Calculated properties

DFT-PBEsol gives Ag2GaAlS4 in I-4 (+1.6% biaxial strain in the (001) plane) an out-of-plane strain ε$_{⊥}$ for the (001) orientation of -2.376 %.
DFT-r2SCAN gives Zn$_{2}$SiO$_{4}$-II ((001) biaxial strain, ε = -0.75%) an out-of-plane strain ε$_{⊥}$ for the (001) orientation of 1.067 %.
DFT-PBE predicts that Fe2Si5 in P4/mmm (-3% biaxial strain in the (001) plane) has an out-of-plane strain ε$_{⊥}$ for the (001) orientation of 1.334 %.
DFT-r2SCAN gives YScV$_{2}$Si$_{4}$S$_{4}$ in #107 ((001) biaxial strain, ε = +2.4%) an out-of-plane strain ε$_{⊥}$ for the (001) orientation of -1.444 %.
DFT-PBEsol gives Fe$_{2}$Co$_{3}$Ni$_{3}$ in #115 ((001) biaxial strain, ε = -2.4%) an out-of-plane strain ε$_{⊥}$ for the (001) orientation of 2.897 %.
DFT-PBEsol predicts that CoPt$_{2}$Ni$_{3}$Si$_{6}$ in #99 ((001) biaxial strain, ε = +1%) has an out-of-plane strain ε$_{⊥}$ for the (001) orientation of -0.602 %.
DFT-PBEsol predicts that AlGa2P3 in I-4m2 (+2% biaxial strain in the (001) plane) has an out-of-plane strain ε$_{⊥}$ for the (001) orientation of -1.918 %.
DFT-PBEsol gives ZrTa$_{7}$C$_{8}$ in #139 ((001) biaxial strain, ε = -2.4%) an out-of-plane strain ε$_{⊥}$ for the (001) orientation of 0.873 %.
DFT-PBE gives Hf$_{2}$ZrTiO$_{8}$ in #111 ((001) biaxial strain, ε = -4.5%) an out-of-plane strain ε$_{⊥}$ for the (001) orientation of 4.430 %.
DFT-PBE predicts that In$_{2}$GaSb$_{3}$ in #119 ((001) biaxial strain, ε = +3%) has an out-of-plane strain ε$_{⊥}$ for the (001) orientation of -3.034 %.
DFT-PBEsol gives theta-CuGa2 in P4/mmm (-2.25% biaxial strain in the (001) plane) an out-of-plane strain ε$_{⊥}$ for the (001) orientation of 1.544 %.
DFT-PBEsol gives GdRu$_{4}$Ga$_{8}$ in #139 ((001) biaxial strain, ε = -1.5%) an out-of-plane strain ε$_{⊥}$ for the (001) orientation of 1.425 %.
DFT-PBEsol predicts that Ba$_{2}$MnVSb$_{4}$ in #119 ((001) biaxial strain, ε = -1.5%) (remark: not the ground state; doubtful) has an out-of-plane strain ε$_{⊥}$ for the (001) orientation of 2.690 %.
DFT-PBE gives LiAu3 in I4/mmm (+1.5% biaxial strain in the (001) plane) an out-of-plane strain ε$_{⊥}$ for the (001) orientation of -1.897 %.
DFT-PBEsol gives HfNbCN in #123 ((001) biaxial strain, ε = +0.5%) an out-of-plane strain ε$_{⊥}$ for the (001) orientation of -0.213 %.
PBE+D3(BJ) gives alpha-SnO in P4/nmm (+1.5% biaxial strain in the (001) plane) an out-of-plane strain ε$_{⊥}$ for the (001) orientation of -1.066 %.